Computed values

HSE06 gives a regular In-O bond near the interface of amorphous Al2O3 on bixbyite In2O3(001) (0.3 Å into the amorphous Al2O3 from interface 1, total charge 0, reaction: In-O + H2 → In-H + H-O) (remark: one path at one site in one model; the bonds that change differ from those named; not checked against measurements) a forward barrier of 0.22 eV.
HSE06 predicts that a Si dangling bond with two C back-bonds and one N back-bond near the nitridated SiO2/4H-SiC(11-20) interface (0.6 Å into the 4H-SiC from interface 1, total charge 0, reaction: Si-H + NH3 → Si-NH2 + H2) (remark: one path at one site in one model; a lower spin state wasn't relaxed; not checked against measurements) has a forward barrier of 3.73 eV and a reverse barrier of 4.37 eV.
HISS gives a threefold-coordinated Si atom with one dangling bond and three Si neighbours, near the interface between Si2N2O and Si(001) (1.0 Å into the Si from interface 2, total charge +1, reaction: Si-H + H in a bond of the channel → bare Si + H2) (remark: one path at one site in one model; the H2 is bound to the site; the reactants have a lower arrangement; the same calculation in HSE06 missed its lab check) a forward barrier of 0.92 eV and a reaction energy (final less initial state) of 0.55 eV.
HISS gives O vacancy near the amorphous HfO2/amorphous In2O3 interface (6.5 Å into the amorphous In2O3 from interface 2, total charge +1, reaction: H in the O vacancy → the vacancy + H on a nearby anion) (remark: one path at one site in one model; not checked against measurements) a forward barrier of 1.81 eV, a reverse barrier of 2.38 eV and a reaction energy (final less initial state) of -0.57 eV.